DFT results

According to r²SCAN, the (311) surface of CuFeCr4S8 (F-43m) (ending in S (out of 3 S) over Cr, 3 S, S and Cu) has a work function of 5.61 eV. At the r²SCAN level, the (001) surface of ZrCuSn2 (P4/nmm) (ending in 2 Sn over Zr) shows a work function of 4.71 eV. According to r²SCAN, the (100) face of cubic La4MgCo intermetallic (F-43m, no. 216) (terminated by 2 Co, with 2 La beneath) has a work function of 2.97 eV. According to r²SCAN+rVV10, the monoclinic As1 Sb1 Sr1 (001) surface (P2_1/m, no. 11) (Sb-terminated, with Sb beneath) has a work function of 5.12 eV. At the r²SCAN level, the (101) face of tetragonal DyCr4Al8 intermetallic (I4/mmm, no. 139) (Al-terminated, with Al and Cr2Al2 beneath) shows a work function of 4.38 eV. At the r²SCAN level, the (10-11) surface of D019 WCo3 (P63/mmc) (ending in WCo over 2 Co) shows a work function of 4.29 eV. At the r²SCAN level, the (001) face of orthorhombic CaAuIn intermetallic (Pnma, no. 62) (Ca-terminated, with Au beneath) shows a work function of 3.05 eV. At the r²SCAN level, the (001) face of tetragonal YTiAs (yttrium titanium arsenide) (P4/nmm, no. 129) (Y-terminated, with As beneath) shows a work function of 2.61 eV. According to r²SCAN, the (001) face of orthorhombic SrMg2Ag intermetallic (Cmcm, no. 63) (Mg-terminated, with SrAg beneath) has a work function of 3.34 eV. At the r²SCAN level, the (021) surface of Ti3SnC (Cmcm) (ending in Sn over Ti) shows a work function of 4.17 eV. At the r²SCAN level, the (10-11) face of hexagonal Sc7P3 (scandium phosphide) (P6_3mc, no. 186) (Sc-terminated, with 2 P beneath) shows a work function of 3.22 eV. At the r²SCAN level, the (11-20) surface of Y3Mg3PdGa2 (P-62m) (ending in half a plane of Mg over 2 Y) shows a work function of 2.81 eV.